Formula & Symmetry & System & Theory & Remark & Substitution energy E_sub [eV] \\
\hline
ZnS & Cm, No. 8 & C_S (site 4 of 5), substitution level 1/20 & DFT-LDA & doubtful: it includes the strain energy of another functional's geometry & 6.37 \\
Ag2GaAlO4 & I-4, No. 82 & Zn_Ga, substitution level 1/4 & HSE06 hybrid DFT & doubtful: it includes the strain energy of another functional's geometry & 3.47 \\
SrPt3Si2 & P63/mmc, No. 194 & Ir_Pt (7-fold site), substitution level 1/18 & DFT (PBEsol) & - & 0.48 \\
tetragonal CsO2 & I4/mmm, No. 139 & Rb_Cs, substitution level 1/8 & DFT (PBEsol) & - & 0.10 \\
LaYAuSi3 & Fmmm, No. 69 & Cu_Au, substitution level 1/4 & PET-OMAD-S (machine-learned potential) & - & 0.46 \\
MgAgSb & I-4c2 & Bi substituting for Sb, 1 in 8 & HSE06 hybrid DFT & - & 0.37 \\
1T-SiTe2 & P-3m1, No. 164 & Mn_Si, substitution level 1/9 & rMS-RPBEl & doubtful: it includes the strain energy of another functional's geometry & -1.28 \\
ordered Sn0.125Ge0.25Si0.625 & Pmm2, No. 25 & Ga_Ge (site 2 of 2), substitution level 1/8 & r2SCAN meta-GGA & - & 0.42 \\
Cu3Au-type Pt3Sn & - & Y_Sn, substitution level 1/8 & TM & doubtful: it includes the strain energy of another functional's geometry & -1.77 \\
Hf2ZrVS8 & P2/m, No. 10 & Cl_S (next to 2 Hf and 1 V), substitution level 1/16 & rVV10 & - & -0.97 \\
MgCdHgTe3 & Cm & Al substituting for Hg, 1 in 6 & DFT-LDA & doubtful: it includes the strain energy of another functional's geometry & 0.05 \\
In3Se4 & P-43m, No. 215 & P_Se, substitution level 1/16 & r2SCAN meta-GGA & - & 0.17 \\
Ga2SbS4 & I4/m, No. 87 & As_Sb, substitution level 1/4 & LAK & doubtful: it includes the strain energy of another functional's geometry & 0.70 \\
Nb4O5 & P42/nmc, No. 137 & Fe_Nb, substitution level 1/16 & mBEEF & doubtful: it includes the strain energy of another functional's geometry & 2.25 \\
Hg4BiS2Cl5 & P21, No. 4 & Zn_Hg (site 2 of 4), substitution level 1/8 & PET-OMat-S (machine-learned potential) & - & -1.09 \\
RbKAuP & Ama2, No. 40 & Si_P, substitution level 1/8 & r2SCAN+rVV10 & doubtful: it includes the strain energy of another functional's geometry & 1.72 \\